Calculated properties

Task: estimate the r²SCAN result for BiMoO4F (C2/m, monoclinic).
Answer: vibrational frequency with the highest IR intensity 744 cm-1, integrated intensity of the strongest infrared absorption band 2275 km/mol, infrared intensity sum 7252 km/mol and highest polar LO phonon frequency 980 cm-1

Q: What does HSE06 with spin–orbit coupling give for p-type conduction in low-temperature germanium(IV) sulfide (Fdd2, orthorhombic) (remark: The holes are so heavy that they may hop rather than move in bands, which the calculation assumes)?
A: The thermopower at 300 K for a doping level of 1e+18 cm⁻³ is 762 μV K⁻¹, the thermopower at 300 K for a doping level of 1e+19 cm⁻³ is 564 μV K⁻¹, the thermopower at 300 K for a doping level of 1e+20 cm⁻³ is 367 μV K⁻¹ and the thermopower at 300 K for a doping level of 1e+21 cm⁻³ is 180 μV K⁻¹.